Simulation summary

Task: estimate the EV93 result for monoclinic Ba5Sr2Ca5 in C2/m.
Answer: electronic density of states near the Fermi level (within about 0.4 eV) 1.490 states/eV per atom

Q: What does r²SCAN give for rhombohedral K4ZnSb2(11-20) surface in R-3m (8.9 Å thick)?
A: The calculated band gap is 0.7 eV.

Task: estimate the PBEsol result for rhombohedral IrCo2Pt in R-3m.
Answer: elastic stiffness constant C12 182.1 GPa, elastic stiffness constant C13 123.3 GPa, elastic stiffness constant C33 440.4 GPa, elastic stiffness constant C44 112.1 GPa, maximum site-projected spin moment 1.702 Bohr magnetons and ν (Hill average) 0.271

Q: What does HSE12s give for the (110) surface of TaMoN in P4/nmm (4.3 Å film)?
A: The calculated band gap is 0.0 eV.

Task: estimate the r2SCAN+D4 result for tetragonal La5GaSe4(1 0 0) surface in I4/m (9.6 Å thick).
Answer: work function Φ 2.5 eV

Task: estimate the HSE06 result for orthorhombic Ni2GaGe2(1 0 0) surface in Pmmn (8.0 Å thick) (remark: doubtful: it includes the strain energy of another functional's geometry).
Answer: E_surf 0.9 J m⁻²

Task: estimate the MVS result for orthorhombic CaCdOS in Pmm2 (remark: doubtful).
Answer: m_h* (harmonic average over directions) 0.783 mₑ

Q: What does PBEsol give for Hf2WAl2Ga in C2/m?
A: The calculated band gap is 0.0 eV.